Simulation summary

HSE06 gives substitutional Hf (Hf_C) in cubic carbon (space group Fd-3m) (charge +1, spin 1/2, about Cs symmetry, nucleus: C with 4 C at 1.48 to 1.57 Å, 3.28 Å from the atom with the most spin, mean of 2 alike) a principal ¹³C hyperfine value (smallest in size) of 9.29 MHz, a principal ¹³C hyperfine value (middle in size) of 9.49 MHz, a principal ¹³C hyperfine value (largest in size) of 11.4 MHz and a core-polarization part of the isotropic ¹³C hyperfine coupling of -0.20 MHz.
HSE06 gives the Sc-Mg pair (Sc_Si–Mg_Si) in 4H-silicon carbide (4H polytype, charge -1, spin 1, on the hexagonal site of Si and the quasi-cubic site of Si, about C1 symmetry, nucleus: C with 2 Si at 1.80 to 1.81 Å, 1 Mg at 2.09 Å and 1 Sc at 2.10 Å, with the most spin) (remark: the ground state is unsure) a principal ¹³C hyperfine value (smallest in size) of -3.51 MHz, a principal ¹³C hyperfine value (middle in size) of -4.10 MHz, a principal ¹³C hyperfine value (largest in size) of 78.7 MHz and a core-polarization part of the isotropic ¹³C hyperfine coupling of -32.1 MHz.